Calculated properties

Task: estimate the r²SCAN + one-dimensional multiphonon theory with HSE06 coupling result for the oxygen vacancy paired with a carbon atom occupying an oxygen lattice site in alpha-quartz SiO₂ in P3₂21 (overall spin moment 2 μB when the defect charge is 0, 1 μB when it is -1) (remark: the spin is unsure; a lower electronic state was found; from an extrapolated curve; such values missed their lab check badly, and real capture can be far faster).
Answer: electron capture cross-section σn at 300 K via direct multiphonon emission, defect charge q = 0 before capture 1.6e-21 cm²

Task: estimate the HSE06 + one-dimensional multiphonon theory result for Zn on Si's site in 3C-SiC in F-43m (net spin 2 μB at charge 0 and 1 μB at charge -1) (remark: the carrier changes its orbital on the way; from an extrapolated curve; other routes probably dominate; such values missed their lab check badly, and real capture can be far faster).
Answer: direct multiphonon hole capture cross-section at 300 K, charge state -1 7e-16 cm², direct multiphonon hole capture cross-section at 150 K, charge state -1 9.2e-16 cm², direct multiphonon hole capture cross-section at 450 K, charge state -1 8e-16 cm², Cp (300 K, direct multiphonon capture, defect charge q = -1 before capture) 6.2e-09 cm³/s and activation energy of the hole capture cross section near 300 K for charge state -1 0.00 eV

Task: estimate the r²SCAN + one-dimensional multiphonon theory with HSE06 coupling result for the oxygen vacancy paired with an aluminum atom occupying a gallium lattice site in monoclinic Ga₂O₃ (mean bond lengths 1.91 Å to the 3 Ga neighbours of the O site and 2.00 Å to the 6 O neighbours of the Ga site, net magnetization 1 μB at charge +1 and 0 μB at charge 0, metastable configuration of charge 0) (remark: one charge is never the lowest (negative U); the pair isn't bound at some charges; the host also self-traps holes; from an extrapolated curve; such values missed their lab check badly, and real capture can be far faster).
Answer: direct multiphonon hole capture cross-section at 300 K, charge state 0 2.7e-15 cm²

Task: estimate the HSE06 + one-dimensional multiphonon theory result for the gallium vacancy paired with a germanium atom occupying a gallium lattice site in wurtzite GaN in P6₃mc (overall spin moment 1 μB when the defect charge is -1, 0 μB when it is -2) (remark: such values missed their lab check badly, and real capture can be far faster).
Answer: electron capture cross-section σn at 300 K via direct multiphonon emission, defect charge q = -1 before capture 1.3e-19 cm², electron capture cross-section σn at 150 K via direct multiphonon emission, defect charge q = -1 before capture 2.3e-20 cm², electron capture cross-section σn at 450 K via direct multiphonon emission, defect charge q = -1 before capture 3.9e-19 cm², nonradiative electron capture coefficient at 300 K, direct multiphonon emission, for a center initially in charge state -1 3.4e-12 cm³/s and local Arrhenius activation energy of the electron-capture cross-section σn at about 300 K, trap charge -1 before capture 0.07 eV

Q: What does r²SCAN + one-dimensional multiphonon theory with HSE06 coupling give for a gold atom occupying an aluminum lattice site in α-Al₂O₃ in R3̄c (overall spin moment 1 μB when the defect charge is +1, 2 μB when it is 0) (remark: the carrier changes its orbital on the way; from an extrapolated curve; other routes probably dominate; depends on where the coupling is taken; such values missed their lab check badly, and real capture can be far faster)?
A: The direct multiphonon hole capture cross-section at 300 K, charge state 0 is 1.4e-19 cm².

Task: estimate the HSE06 + one-dimensional multiphonon theory result for a substitutional arsenic dopant paired with a substitutional arsenic dopant in diamond cubic Si in Fd3̄m (overall spin moment 0 μB when the defect charge is +2, 1 μB when it is +1) (remark: the pair isn't bound at some charges; other routes probably dominate; such values missed their lab check badly, and real capture can be far faster).
Answer: direct multiphonon hole capture cross-section at 300 K, charge state +1 6.8e-24 cm², direct multiphonon hole capture cross-section at 450 K, charge state +1 2.7e-23 cm², Cp (300 K, direct multiphonon capture, defect charge q = +1 before capture) 1.1e-16 cm³/s and activation energy of the hole capture cross section near 300 K for charge state +1 0.10 eV

Q: What does HSE06 + one-dimensional multiphonon theory give for the lithium interstitial paired with a strontium atom occupying a hafnium lattice site in m-HfO₂ (overall spin moment 1 μB when the defect charge is +2, 0 μB when it is +1) (remark: the carrier changes its orbital on the way; the host also self-traps holes; from an extrapolated curve; such values missed their lab check badly, and real capture can be far faster)?
A: The direct multiphonon hole capture cross-section at 300 K, charge state +1 is 1.1e-19 cm², the direct multiphonon hole capture cross-section at 150 K, charge state +1 is 6.2e-22 cm², the direct multiphonon hole capture cross-section at 450 K, charge state +1 is 1.2e-18 cm², the Cp (300 K, direct multiphonon capture, defect charge q = +1 before capture) is 7.4e-13 cm³/s and the activation energy of the hole capture cross section near 300 K for charge state +1 is 0.17 eV.

Q: What does DD-r²SCAN + one-dimensional multiphonon theory with HSE06 coupling give for an osmium atom occupying a titanium lattice site in rutile (TiO₂) (overall spin moment 0 μB when the defect charge is +4, 1 μB when it is +3) (remark: an unsure charge correction; depends on the cell's size; the host also self-traps holes; other routes probably dominate; such values missed their lab check badly, and real capture can be far faster)?
A: The direct multiphonon hole capture cross-section at 300 K, charge state +3 is 4.5e-19 cm².

Task: estimate the HISS + one-dimensional multiphonon theory with HSE06 coupling result for a technetium atom occupying a zirconium lattice site in monoclinic ZrO₂ (overall spin moment 0 μB when the defect charge is +3, 1 μB when it is +2) (remark: the host also self-traps holes; other routes probably dominate; the repulsion is overstated; such values missed their lab check badly, and real capture can be far faster).
Answer: direct multiphonon hole capture cross-section at 300 K, charge state +2 9.2e-22 cm²

Q: What does r²SCAN + one-dimensional multiphonon theory with HSE06 coupling give for a zinc antisite on the gallium site paired with a tungsten atom occupying an indium lattice site in InGaZnO₄ in P2/m (ordered cation arrangement, at the In site with 6 O nearest neighbours, mean distance 2.19 Å, net magnetization 0 μB in charge state +2 and 1 μB in charge state +1) (remark: from an extrapolated curve; such values missed their lab check badly, and real capture can be far faster)?
A: The electron capture cross-section σn at 300 K via direct multiphonon emission, defect charge q = +2 before capture is 2.9e-16 cm².